formula  symmetry  theory  remark  result
ZnMnTi2O6  R3  the RPA on the spins' coupling (on r2SCAN+U's orbitals)  too small to rank the orders  lead of parallel spins by the RPA -3 meV per magnetic atom
double perovskite Sr2MnTeO6  P21/c, monoclinic  the RPA on the spins' coupling (on r2SCAN+U's orbitals)  -  lead of parallel spins by the RPA -16 meV per magnetic atom
Mn3O4  I41/amd  the RPA on the spins' coupling (on r2SCAN+U's orbitals)  -  lead of parallel spins by the RPA -58 meV per magnetic atom
CdCrO(AsO4)  C2/c  the RPA on the spins' coupling (on r2SCAN+U's orbitals)  -  lead of parallel spins by the RPA -28 meV per magnetic atom; coupling across one anion by the RPA -13.8 meV
O7 V4  P-1, triclinic  the RPA on the spins' coupling (on r2SCAN+U's orbitals)  too small to rank the orders  lead of parallel spins by the RPA 3 meV per magnetic atom
Mn1 Ni1 O6 Tb2  P21/c, monoclinic  the RPA on the spins' coupling (on r2SCAN+U's orbitals)  -  lead of parallel spins by the RPA 7 meV per magnetic atom; coupling across one anion by the RPA 3.7 meV
orthorhombic CrVO4  Cmcm  the RPA on the spins' coupling (on r2SCAN+U's orbitals)  -  lead of parallel spins by the RPA -10 meV per magnetic atom
Fe11 O24 Ti5  P1, triclinic  the RPA on the spins' coupling (on r2SCAN+U's orbitals)  -  lead of parallel spins by the RPA -95 meV per magnetic atom